Simulation summary

InGaZnO4 (amorphous), Zn atom (bonded to 4 O; 3.88 Å from the defect) at an O vacancy (charge +2; the missing O was bonded to 1 In, 1 Ga and 1 Zn; nearest metals Zn at 2.3 Å, In at 2.6 Å, Ga at 2.7 Å, Zn at 3.2 Å and In at 3.4 Å) by HSE06 on r2SCAN geometries (remark: such values missed their lab check; a learned potential made the glass; the sign means little, as η is near 1) -> ⁶⁷Zn NMR quadrupolar coupling parameter C_Q -22.6 MHz